Simulation summary

Q: What does RPBE give for Cl transport along the Σ9 (114) symmetric [11̄0]-tilt grain boundary in face-centered cubic Rh (remark: the same calculation in r2SCAN missed its lab check)?
A: The relative energy of substitutional Cl, referenced to the most stable Cl state there is 0.00 eV, the energy of the Cl_Rh–V_Rh pair relative to the most stable Cl state there is 0.40 eV and the Cl interstitial(cy) energy relative to the Cl ground-state configuration there is 0.89 eV.